First-principles data

Compound, Space group, System, Theory, Remark, Result
monoclinic HfO₂, -, "Se substituting for O, on the O site with 4 Hf neighbours at a mean 2.20 Å, net spin 0 μB at charge +4 and 1 μB at charge +3, in a metastable form at charge +3", r2SCAN, it has rearranged away from the named sites; one charge is never the lowest (negative U); the host also self-traps holes; such energies were too low in their lab check, vertical photoionisation energy for hole release from charge state +4 3.64 eV
monoclinic ZrO2, P21/c, "S on O's site, on the O site with 3 Zr neighbours at a mean 2.09 Å, net spin 1 μB at charge +5 and 0 μB at charge +4, in a metastable form at charge +4", HISS, it has rearranged away from the named sites; one charge is never the lowest (negative U); an unsure charge correction; the host also self-traps holes; such values missed their lab check, vertical photoionisation energy for hole release from charge state +5 2.30 eV
beta-Ga₂O₃, -, "Fe substituting for Ga, on the Ga site with 6 O neighbours at a mean 2.00 Å, net spin 4 μB at charge +1 and 5 μB at charge 0", DD-r²SCAN, the spin is unsure; the host also self-traps holes; such values missed their lab check, vertical photoionisation energy for hole release from charge state +1 2.06 eV
beta-Si₃N₄, -, "Re substituting for Si, net spin 0 μB at charge -3 and 1 μB at charge -4", HISS, one charge is never the lowest (negative U); an unsure charge correction; such values missed their lab check, "vertical defect-to-conduction-band transition energy, initial charge -4 2.18 eV; photon energy of vertical emission on hole capture at charge -4, if radiative 4.44 eV"
sapphire (Al₂O₃), -, "Co at an interstitial site, net spin 2 μB at charge +1 and 1 μB at charge 0", HISS, one charge is never the lowest (negative U); a lower electronic state was found; such values missed their lab check, "vertical defect-to-conduction-band transition energy, initial charge 0 3.79 eV; photon energy of vertical emission on hole capture at charge 0, if radiative 5.66 eV"
monoclinic InGaZnO₄, No. 10, "Al–vacancy defect pair (Al(Ga)–Vac(O)), with its cations ordered, on the O site with 1 Ga + 3 In neighbours at a mean 2.15 Å, net spin 1 μB at charge +1 and 0 μB at charge 0, in a metastable form at charge 0", DD-r²SCAN, one charge is never the lowest (negative U); the pair isn't bound at some charges; such values missed their lab check, "vertical defect-to-conduction-band transition energy, initial charge 0 1.63 eV; photon energy of vertical emission on hole capture at charge 0, if radiative 2.45 eV"
4H-SiC, P63mc, "vacancy of C, on the quasi-cubic site of C, net spin 1 μB at charge -1 and 0 μB at charge -2", r2SCAN, one charge is never the lowest (negative U); this level is far from its measurements; such energies were too low in their lab check, "vertical defect-to-conduction-band transition energy, initial charge -2 0.82 eV; photon energy of vertical emission on hole capture at charge -2, if radiative 1.79 eV"